First-principles data

## gas-phase reaction RuCp(dmpd) + H2 → Ru(dmpd)H + CpH, dmpd: 2,4-dimethylpentadienyl
ωB97M(2)//PBE0-D3(BJ) results
remark: not checked against measurements
reaction enthalpy at 298 K: 328.0 kJ/mol

## amorphous InGaZnO$_{4}$ (a-InGaZnO$_{4}$), O atom (bonded to 3 In and 1 Zn; 3.40 Å from the defect) at interstitial H (charge -1; as a hydroxyl; nearest metals In at 2.5 Å, Ga at 2.6 Å, Ga at 2.7 Å, In at 2.8 Å and Ga at 2.9 Å)
DFT (r2SCAN) results
remark: not checked against measurements; a learned potential made the glass; metals trap two of the electrons, and in HSE06 such forms are almost never as stable as charge +1; without the cell's charged background, about 0.2 eV higher per unit of positive charge; with the core hole its sign may differ
initial-state O 1s binding-energy shift (relative to its element's mean in the defect-free film): 0.48 eV
initial-state O 1s binding-energy shift (relative to the same atom without the defect): 0.29 eV

## bare Cu(100) substrate, ordered monolayer of the carboxylic acid C19H38O2 (R-COOH → RCOO* + ½ H2, R = octadecyl), coverage 4.51 molecules nm⁻², 2 per surface cell
optB88-vdW on rev-vdW-DF2 geometries results
remark: this kind of calculation missed its lab check; such changes were mostly too negative; noisy by about 0.05 eV
change in work function on coating: -0.75 eV

## a 2-atom Mn cluster on bare Ge(100), with buckled dimers (p(2×2)), lowest form found, including any reaction with the surface
rev-vdW-DF2 results
remark: the same calculation in r2SCAN+rVV10 missed its lab check; an atom lies within the surface; it reacts with the surface, and a lower structure may well be missing; its magnetic state differs between methods
binding energy per atom against isolated adatoms (positive if bound): 0.16 eV

## SiO$_{2}$ on polar 4H-SiC surfaces, Si atom (bonded to 1 H at 1.46 Å and 3 C at 1.88 to 1.90 Å; 0.8 Å into the 4H-SiC from the interface at the Si face (0001) of 4H-SiC) in a stack
PBEsol ΔSCF on HSE06 geometries results
remark: atoms' shifts narrowly missed their lab check; one small model of the interface; the frozen core made Si's shifts 12% too large in test molecules
core-level Si 2p binding-energy shift (relative to the mean line inside the 4H-SiC): -0.25 eV
initial-state part of the Si 2p shift (relative to the mean line inside the 4H-SiC): -0.48 eV
final-state (screening) part of the Si 2p shift (relative to the mean line inside the 4H-SiC): 0.23 eV

## CoSi$_{2}$ (cobalt disilicide) (Fm-3m), (331) surface, outer planes as cut: Si/Co/Si/Si at depths of 0.0/0.3/0.6/1.2 Å
r2SCAN+rVV10//rev-vdW-DF2 results
remark: not checked against measurements
work function: 5.03 eV
expt.: CoSi2 (Fm-3m): work function = 4.62 eV (polycrystal)

## gas-phase oxidative addition Ru(Me-amd)2(CO) + NH3 → RuH(Me-amd)2(NH2)(CO), Me-amd: N,N'-dimethylacetamidinate
ωB97X-D3(BJ) results
remark: a species has a lower, rearranged form
N-H distance (broken bond, in the product): 3.36 Å
N-H Mayer bond order (broken bond, in the product): 0.00
Ru-N distance (new bond in the product): 2.02 Å
Ru-N Mayer bond order (new bond in the product): 0.96
Ru-H distance (new bond in the product): 1.55 Å
Ru-H Mayer bond order (new bond in the product): 0.85

## isolated Ir adatom at the B-type step (triangular microfacet) on Rh(111)
transition-state theory on r2SCAN+rVV10 with PBEsol's prefactor results
remark: this method missed its lab check on barriers; the adatom is metastable, as it's lower once it enters or rearranges the surface; the slab's magnetism may be an artefact
rate per path of hopping on the terrace (25 °C): 7.5e+07 s⁻¹
rate per path of hopping on the terrace (100 °C): 5.8e+08 s⁻¹
rate per path of hopping on the terrace (250 °C): 6.1e+09 s⁻¹
rate per path of hopping on the terrace (400 °C): 2.2e+10 s⁻¹

## gas-phase dissociation AlBr3(SMe2)⁺ → AlBr3 + Me2S⁺
ωB97M-V//ωB97X-D3(BJ) results
remark: not checked against measurements
dissociation energy at 0 K: 0.42 eV

## isolated neutral V–Sb atom pair, lowest-lying state found, measured from the free-atom dissociation limit
scalar-relativistic ωB97M-V results
remark: not checked against measurements
interaction energy (2 Å apart): 0.622 eV
interaction energy (2.2 Å apart): -1.102 eV
interaction energy (2.4 Å apart): -1.703 eV

## clean (100) surface of TiN, etch step *Ti + *NH2 + HBr(g) → *Ti-Br + NH3(g) (HBr turning NH2 into NH3; once the site has reacted with 2 HBr), cell area 1.16 nm²
rev-vdW-DF2//r2SCAN+rVV10 results
remark: not checked against measurements; a barrierless path may exist
activation barrier (from the start of the path): 0.48 eV
transition-state energy (relative to the separated reactants): -0.36 eV
reverse barrier (from the adsorbed products): 1.86 eV
overall barrier (largest rise from any state to a later one, desorption included): 0.92 eV

## gas-phase dissociation YHEt2 → YHEt + C2H5
B2GP-PLYP-D3(BJ)//ωB97X-D3(BJ) results
remark: not checked against measurements
bond dissociation energy at 0 K: 2.78 eV

## AlN (aluminium nitride) (P6$_{3}$mc), tin on the aluminum site at the (10-10) inversion domain boundary (IDB*), defect charge of +1
HSE06 on r2SCAN geometries results
remark: not checked against measurements
segregation energy (on the site nearest the fault plane, negative if bound): 0.159 eV
segregation energy (on the lowest site near the fault, negative if bound): -0.015 eV

## LuNiSi2 (Cmcm), r2SCAN structure, axes a < c < b
LAK + Boltzmann transport with a constant mean free path results
remark: the same calculation in r2SCAN missed its lab check
apparent carrier density from the size of the mean Hall coefficient at 295 K: 3.57 ×10²² cm⁻³
Hall mobility at 295 K per nm of mean free path: 1.23 cm²/(V s)

## atomic Br adsorbed on Si-terminated C54-TiSi2(111) precovered with 8.8 Br per nm², A = 1.36 nm²
rev-vdW-DF2 results
remark: the surface itself rearranges; the layer has a lower arrangement that the search missed; the search may have missed a lower arrangement of the layer; may include a further rebuilding of the surface; the layer is metastable
net Bader charge on the adsorbate: -0.51 e
work function change on adsorption: -0.01 eV
highest harmonic wavenumber of the adsorbate: 146 cm-1

## Ba-doped tetragonal (P42/nmc) HfO$_{2}$ with Ba on 3.12% of cation sites and compensating vacancies on 1.56% of O sites, polar-phase (111) in-plane lattice, ε$_{∥}$ = +1%, this phase in its lowest-energy epitaxial orientation, single quasirandom Hf$_{31}$BaO$_{63}$ supercell
HSE06 on r2SCAN+rVV10 geometries results
remark: not checked against measurements; the tetragonal cell is distorted, and is tetragonal only on average
calculated band gap (counting any defect levels): 5.91 eV

## ClF$_{3}$ adsorbed on Si-CH$_{3}$-terminated a-SiO$_{2}$ (4.1 Si-CH$_{3}$ nm⁻²), coverage 0.69 per nm², reacted: split into FCl (unbound), CH3F (with CH3 from the surface, unbound) and F (on Si), 2 Cl-F bonds opened
rev-vdW-DF2//r2SCAN+rVV10 results
remark: not checked against measurements; one small patch, and a learned potential made the glass; other products may be lower
reactive adsorption energy from the gas (negative if exothermic): -5.62 eV

## Au + Au system (two neutral atoms in free space), lowest electronic state found, unrestricted calculation
scalar-relativistic r2SCAN results
net number of unpaired spins (2 Å apart): 0.00
net number of unpaired spins (2.2 Å apart): 0.00
net number of unpaired spins (2.4 Å apart): 0.00

## monoclinic hafnium(IV) oxide, Rh interstitial defect (Rh$_{\mathrm{i}}$), net magnetization 1 μB (q = 0), 0 μB (q = -1)
DD-r2SCAN results
remark: one charge is never the lowest (negative U); a lower electronic state was found; one vibration describes it poorly; such barriers missed their lab check, and real ones can be far lower
classical capture barrier from the configuration-coordinate curves (electron capture at charge 0): 0.00 eV
Marcus capture barrier (electron capture at charge 0): 0.01 eV

## amorphous In-Ga oxide (In:Ga = 1:1), O atom (bonded to 1 In and 2 Ga; 2.69 Å from the defect) at an O vacancy holding one H (charge -1; as H on metal; the missing O was bonded to 3 In and 1 Ga; nearest metals Ga at 1.7 Å, In at 1.8 Å, In at 2.5 Å, Ga at 3.6 Å and Ga at 3.7 Å)
DFT (r2SCAN) results
remark: not checked against measurements; a learned potential made the glass; metals trap two of the electrons, and in HSE06 such forms are almost never as stable as charge +1; without the cell's charged background, about 0.2 eV higher per unit of positive charge; with the core hole its sign may differ
initial-state O 1s binding-energy shift (relative to its element's mean in the defect-free film): 0.26 eV
initial-state O 1s binding-energy shift (relative to the same atom without the defect): 0.26 eV

## sinoite (disilicon dinitride oxide), substitutional Al on the Si site (AlSi), spin-1 center in the +1 charge state, symmetry close to C1
r2SCAN on HSE06 geometries results
net spin on all the Al atoms: -0.01 electrons
net spin on all the N atoms: 1.84 electrons
net spin on all the O atoms: 0.21 electrons
net spin on all the Si atoms: -0.03 electrons

## bare MgO(100), etch step *OH + *OH → *O + H2O(g) (H2O forming from OH and a neighbouring OH; once the site has reacted with 2 HF), 1.41 nm² cell
RPBE//r2SCAN+rVV10 results
remark: not checked against measurements; a better way to the gas may need less; a higher saddle may lie on the way; the initial surface may have a lower form; the saddle covers only a later part of the step
overall barrier (largest rise from any state to a later one, desorption included): 0.98 eV

## gas-phase reaction Hf(CH3O)(MeCp)2(CH3) → Hf(HCHO)(MeCp)2 + CH4
transition-state theory on PBE0-D3(BJ) with Lindemann falloff results
remark: the same calculation in ωB97M-V missed its lab check on main-group rates
log10 of the rate constant in s⁻¹ (300 °C, in 100 Pa of N2): -1.6

## reactant complex of the gas-phase ligand exchange CoCp2 + AlCl3 → CoCpCl + AlCpCl2, spin multiplicity 2
ωB97X-D3(BJ) results
entropy at 298 K and 1 bar relative to the separated reactants: -168.4 J/(mol K)
total Hirshfeld charge on the first reactant's atoms: 0.38 e
net spin population on the first reactant's atoms: 0.96